DFT results

Within rev-vdW-DF2, CuAl(310) surface [No. 12] (outer planes as cut: Cu/Cu/Al/Al at depths of 0.0/0.3/0.6/0.7 Å, axes: 12.1 × 4.1 × 6.9 Å) (remark: not checked against measurements) is found to have a surface energy γ (at mid-range chemical potentials) of 1.61 J/m^2, a surface energy γ (Al-poor limit) of 1.59 J/m^2 and a surface energy γ (Al-rich limit) of 1.62 J/m^2.